DFT results

Within r2SCAN+rVV10, GeSe3Sn2 [P3m1, no. 156] is found to have an electron density of states mass of 0.85 m_e, an effective density of conduction states at 300 K of 2e+19 per cm³, a distance to the next conduction band of 0.83 eV, a hole mass of 0.20 m_e, a hole density of states mass of 0.93 m_e and an effective density of valence states at 300 K of 2.2e+19 per cm³.
Within r2SCAN+rVV10, Tl2CaGeBr6 [R3] is found to have an electron density of states mass of 1.2 m_e, an effective density of conduction states at 300 K of 3.1e+19 per cm³, a distance to the next conduction band of 0.18 eV, a hole mass of 2.0 m_e, a hole density of states mass of 1.7 m_e and an effective density of valence states at 300 K of 5.6e+19 per cm³.
Within r2SCAN, CuMgP [P6_3mc, no. 186] is found to have an electron density of states mass of 2.3 m_e, an effective density of conduction states at 300 K of 8.9e+19 per cm³, a distance to the next conduction band of 0.23 eV, a hole mass of 0.51 m_e, a hole density of states mass of 0.87 m_e and an effective density of valence states at 300 K of 2e+19 per cm³.
Within r2SCAN, La2MoO8Si [P2_1/c, no. 14] is found to have an electron density of states mass of 14 m_e, an effective density of conduction states at 300 K of 1.3e+21 per cm³, a distance to the next conduction band of 0.00 eV, a hole mass of 5.1 m_e, a hole density of states mass of 6.5 m_e and an effective density of valence states at 300 K of 4.1e+20 per cm³.